Q: What does DFT-LDA give for GeSSeSn in No. 6 (biaxially strained by -1.5% in the (001) plane)?
A: The hole effective mass (harmonic mean over directions) is 0.282 mₑ.

Q: What does GFN1-xTB (tight binding) give for Mo3S8W in No. 25 (biaxially strained by -1.2% in the (010) plane) (remark: doubtful: it relaxed to a cell whose proportions differ from the given one's by over 8%)?
A: The hole effective mass (harmonic mean over directions) is 1.033 mₑ, the energy relative to the unstrained structure is 3.228 meV atom⁻¹ and the direction-averaged in-plane stress σ_ip (positive for tension) is -2.499 GPa.

Q: What does TPSS give for Hf3ZrO8 in P-4m2 (remark: doubtful)?
A: The hole effective mass (harmonic mean over directions) is 1.239 mₑ.

Task: estimate the vdW-DF result for I4LiNa3 in No. 215.
Answer: hole effective mass (harmonic mean over directions) 1.374 mₑ, G_Hill 2.82 GPa, E_Hill 7.86 GPa, elastic stiffness coefficient c11 14.14 GPa and elastic stiffness coefficient c12 11.46 GPa

Q: What does optB88-vdW give for cubic perovskite BaO3Ti (+1.5% biaxial strain in (001), no Poisson relaxation)?
A: The hole effective mass (harmonic mean over directions) is 1.161 mₑ, the energy relative to the unstrained structure is 7.035 meV atom⁻¹ and the direction-averaged in-plane stress σ_ip (positive for tension) is 5.492 GPa.

Q: What does mBJ give for Sc3In3AlN7 in Cm (+3% biaxial strain in the (001) plane)?
A: The hole effective mass (harmonic mean over directions) is 0.893 mₑ.

Q: What does DFT-LDA give for spinel O4Sc2Zn?
A: The hole effective mass (harmonic mean over directions) is 0.929 mₑ.

Q: What does GGA-PBEsol give for LiNaS4Y2 in No. 8?
A: The hole effective mass (harmonic mean over directions) is 0.495 mₑ.

Q: What does DFT-LDA give for SiSn in P3m1 (-1% biaxial strain in the (0001) plane)?
A: The hole effective mass (harmonic mean over directions) is 0.151 mₑ, the energy relative to the unstrained structure is 2.623 meV atom⁻¹ and the direction-averaged in-plane stress σ_ip (positive for tension) is -1.657 GPa.

Q: What does GGA-PBE give for HfSi3C4 in P3m1?
A: The hole effective mass (harmonic mean over directions) is 0.387 mₑ.

Task: estimate the DFT-LDA result for LaLuO3 in No. 156 (remark: doubtful).
Answer: hole effective mass (harmonic mean over directions) 1.087 mₑ

Q: What does GGA-PBEsol give for AlBi2O6Sc in No. 123 (remark: doubtful)?
A: The hole effective mass (harmonic mean over directions) is 1.409 mₑ.